First-principles data

crystal & space group & case & method & result & lab value \\
\hline
MgCd3S4 & P3m1 & +1.5% uniaxial strain along [0001] & DFT (PBEsol) & lowest optical phonon frequency at Γ (imaginary shown as negative) 35.11 cm^-1; mean electronic dielectric constant ε$_{∞}$ 5.620; directionally averaged long-wavelength refractive index 2.371 & - \\
ScPt$_{2}$Zn & I4/mmm & -0.75% uniaxial strain along [100] & DFT (PBEsol) & lowest optical phonon frequency at Γ (imaginary shown as negative) 103.3 cm^-1 & - \\
YTlSSe & P-6m2 & -2.4% uniaxial strain along [0001] & LC-ωPBE & lowest optical phonon frequency at Γ (imaginary shown as negative) 36.02 cm^-1 & - \\
La4PAsBiSb & P2/m & - & MACE-MPA-0 (machine-learned potential) & lowest optical phonon frequency at Γ (imaginary shown as negative) 56.10 cm^-1 & - \\
KInO$_{2}$ & R-3m & - & SevenNet-l3i5 (machine-learned potential) & lowest optical phonon frequency at Γ (imaginary shown as negative) 101.9 cm^-1 & - \\
Ba$_{2}$Sr$_{2}$Zn & P4/mmm & - & DFT (PBEsol) & lowest optical phonon frequency at Γ (imaginary shown as negative) 23.68 cm^-1 & - \\
TaCu2Al & P4/mmm & - & r2SCAN meta-GGA & lowest optical phonon frequency at Γ (imaginary shown as negative) 135.2 cm^-1 & - \\
beta-Ga2O3 & C2/m & +1.5% biaxial strain in the (010) plane & r2SCAN meta-GGA & lowest optical phonon frequency at Γ (imaginary shown as negative) 110.2 cm^-1; mean electronic dielectric constant ε$_{∞}$ 3.812; directionally averaged long-wavelength refractive index 1.952 & unstrained Ga2O3 (C2/m): electronic permittivity 3.7 (square of refractive index); unstrained Ga2O3 (β, C2/m): refractive index 1.95 (at 589 nm) \\